a-Hf0.5Zr0.5O2 on a-SiO2, Zr atom (bonded to 5 O at 1.88 to 2.31 Å; 4.2 Å from the defect's centre; 2.0 Å into the amorphous Hf0.5Zr0.5O2 from the interface) at an O vacancy (charge +2; 5.6 Å into the amorphous Hf0.5Zr0.5O2 from the interface) in a stack; r²SCAN ΔSCF on HSE06 geometries (remark: atoms' shifts narrowly missed their lab check; one small model of the interface; includes a wider rearrangement of the stack); Zr 3d core-electron binding energy shift (ΔCEBE), zeroed at the interior average of the amorphous Hf0.5Zr0.5O2 film without the defect 0.12 eV
cubic Sc2O3 (space group #206), zirconium-aluminum pair (Zr_Sc–Al_Sc), charge -1, on the Sc site with 6 O at 2.12 Å and the Sc site with 6 O at 2.08 to 2.16 Å, atom: Zr with 6 O at 2.06 to 2.35 Å, part of the defect; r²SCAN ΔSCF (remark: such values missed their lab check, which had only other elements); ΔE_B(Zr 3d) relative to Zr_Sc (q = +1) -1.97 eV; Zr 3d initial-state CLS vs. Zr_Sc (q = +1) -1.22 eV; final-state relaxation contribution to the Zr 3d BE shift (reference: Zr on the Sc sublattice at charge +1) -0.75 eV
Hf0.5Zr0.5O2/SiO2/Si(001), Zr atom (bonded to 6 O at 1.98 to 2.21 Å; 4.4 Å from the defect's centre; 4.9 Å into the amorphous Hf0.5Zr0.5O2 from the SiO2/Hf0.5Zr0.5O2 interface nearest the channel's upper face) at interstitial H (charge +1; 4.9 Å into the amorphous Hf0.5Zr0.5O2 from the SiO2/Hf0.5Zr0.5O2 interface nearest the channel's upper face) in a stack; PBEsol ΔSCF on HSE06 geometries (remark: atoms' shifts narrowly missed their lab check; one small model of the interface; without the defect, a final state kept from drawing electrons into an empty level; a final state kept from drawing electrons into an empty level); Zr 3d core-level shift (CLS) referenced to the same atom in the defect-free cell 0.01 eV; initial-state contribution to the Zr 3d core-level shift relative to the same atom without the defect 0.03 eV; final-state contribution to the Zr 3d core-level shift relative to the same atom without the defect -0.02 eV